Calculations on Ga substituting for Sn in CrRh6Sn (P4/mmm) (1 in 4) with r2SCAN yield a lattice constant a of 3.830 Å, a lattice constant c of 7.688 Å, a mean distance from the doped site to its 12 nearest neighbours of 2.723 Å and a change in volume per atom of -1.124 %.
Calculations on the (1 0 0) HfNb2Sn surface (P2_1/m) (12.7 Å film) with PBEsol yield a work function of 3.9 eV.
Calculations on NaLiInGaS4 (I-4) with PBEsol+D3(BJ)+SOC yield a mean electron effective mass of 0.30 electron masses.
With r2SCAN, we obtain for the (1 0 0) Sr3Mg2Zn7 surface (C2/m) (9.3 Å film) a density of states within about 0.2 eV of the Fermi level of 0.545 states/eV per atom.
Calculations on a neutral Au vacancy in Ir2AuZn4 (Cmmm) (28-atom cell, from the pure elements) with MACE-MPA-0 (machine-learned potential) yield a formation energy of 0.4 eV.
With r2SCAN, we obtain for Hf5ZrN5 (C2/m) a lattice constant a of 10.10 Å, a lattice constant b of 4.578 Å and a lattice constant c of 6.376 Å.
With vdW-DF, we obtain for a film, in (110) orientation, of CaScAu4 (about 10 Å thick, with Pd for the outermost Au) (remark: doubtful) a density of states within about 0.2 eV of the Fermi level of 0.424 states/eV per atom.
With PBEsol, we obtain for a neutral Sb vacancy defect in Zr6RhSb2 (P31m) (27-atom cell) a density of states within about 0.4 eV of the Fermi level of 0.969 states/eV per atom.
Calculations on the (0 0 1) CaCo4Sn6 surface (I-42m) (4.6 Å film) with HSE06 yield a calculated band gap of 0.0 eV.
With HSE06, we obtain for Cu substituting for Ag in Fr2AgF6 (Fm-3m) (1 in 4) a density of states within about 0.4 eV of the Fermi level of 0.125 states/eV per atom, a spin polarisation near the Fermi level of 98.93 %, a net spin moment of the cell of 4 μB and a largest spin moment on one atom of 1.282 μB.
With LDA, we obtain for ordered InGaTe1.5S1.5 (Cm) (remark: doubtful) an extinction coefficient at 193 nm of 2.334.
With vdW-DF2, we obtain for Hf6Zn4InPb (I4/mmm) a density of states within about 0.4 eV of the Fermi level of 0.849 states/eV per atom and an energy of mixing from Hf3Zn2In and Hf3Zn2Pb in the P4/mmm structure of 1.433 meV/atom.